Calculated properties

PBEsol+DMFT run on Co4N (Pm-3m), +3% biaxial strain in the (111) plane finished: maximum long-time d-shell magnetic moment in the paramagnetic phase = 1.772 μB, largest equal-time local magnetic moment of any d shell = 1.938 μB, quasiparticle mass enhancement = 3.425